{"compound": "ferroelectric orthorhombic HfO2", "system": "Y(Hf) center, charge 0, spin 1/2, about C1 symmetry, nucleus: O with 3 Hf at 2.05 to 2.15 Å, 2.71 Å from the atom with the most spin", "method": "PBEsol on HSE06 geometries", "remark": "a lower, rearranged state exists; the defect's images may have set the spin's place; the electron may be partly the host's own", "Fermi contact hyperfine coupling a_iso of ¹⁷O [MHz]": -4.08, "anisotropic ¹⁷O hyperfine coupling constant b (A∥ = a + 2b) [MHz]": -10.4, "¹⁷O NQCC [MHz]": 0.85, "net spin within the atom's Voronoi cell [electrons]": 0.066}
{"compound": "m-ZrO2", "system": "Ga(Zr) center, charge 0, spin 1/2, about C1 symmetry, nucleus: O with 3 Zr at 2.03 to 2.18 Å, 2.93 Å from the atom with the most spin", "method": "PBEsol on HSE06 geometries", "remark": "a lower, rearranged state exists", "Fermi contact hyperfine coupling a_iso of ¹⁷O [MHz]": -2.74, "anisotropic ¹⁷O hyperfine coupling constant b (A∥ = a + 2b) [MHz]": -7.06, "¹⁷O NQCC [MHz]": -1.03, "net spin within the atom's Voronoi cell [electrons]": 0.044}
{"compound": "θ-Al2O3", "space_group": "C2/m", "system": "vacancy of Al next to interstitial H, charge -1, spin 1/2, on the Al site with 4 O at a mean 1.77 Å, about Cs symmetry, nucleus: O with 4 Al at 1.80 to 2.02 Å, 2.61 Å from the atom with the most spin, mean of 2 alike", "method": "PBEsol on HSE06 geometries", "Fermi contact hyperfine coupling a_iso of ¹⁷O [MHz]": -4.95, "anisotropic ¹⁷O hyperfine coupling constant b (A∥ = a + 2b) [MHz]": -7.13, "¹⁷O NQCC [MHz]": -0.90, "net spin within the atom's Voronoi cell [electrons]": 0.041}